Simulation summary

Crystal  Case  Functional  Remark  Shortest carbon-nickel distance [Å]  Shortest carbon-aluminum distance [Å]  Bader partial charge on the C solute [e]  Increase in normal expansion over the pure, solute-free grain boundary [Å]
Σ9 (221)[1-10] symmetric tilt grain boundary in CsCl-type NiAl doped with interstitial carbon  4.06 at/nm² of solute  DFT-r2SCAN  a lower structure may exist  1.90  2.00  -2.30  0.09